DFT results

- monoclinic hafnia, C(O)-Ta(Hf) associate, charge -1, at a 4-fold site of O, C1 symmetry, local vibrational mode: the only one, mainly a stretch of Ta-C: HSE06 at r2SCAN's lattice (remark: its lab check passed, but had no case like this) mode frequency (harmonic) 924 cm-1
- α-cristobalite SiO2(101) with 4.9 OCH3 per nm², band of the symmetric C-H stretch of CH3 bonded to O (8 modes per cell), 1.6 nm² cell: DFT (PBEsol) (remark: such values missed their lab check in r2SCAN+rVV10) intensity-weighted ⟨ν̃_harm⟩ 2926 cm-1
- corundum (aluminum oxide), Ge(Al)-H(i) associate, charge 0, C3 symmetry, local vibrational mode: the 2nd highest of 2, a bend or wag of H across its bond to Ge, 2-fold degenerate: HSE06 at r2SCAN's lattice mode frequency (harmonic) 1246 cm-1
- (001) face of silicon (2×1 structure, rest of the surface covered with H), band of the umbrella of SiH3 bonded to Ge (mixed with the umbrella of SiH3 bonded to Si; one mode per cell) at the reacting site after the step Si2H6(g) → SiH3* + SiH3* (at neighbouring atoms of two dimers in one row (bare Si and bare Ge)), 2.4 nm² cell: rev-vdW-DF2 (remark: the product may have lower forms) harmonic normal-mode frequency 819 cm-1
- β-silicon nitride, B(Si)-P(Si) associate, charge 0, C1 symmetry, local vibrational mode: the 3rd highest of 6, mostly of atoms other than the defect's P and B, in a phonon gap: r2SCAN meta-GGA (remark: its lab check passed, but had no case like this) mode frequency (harmonic) 815 cm-1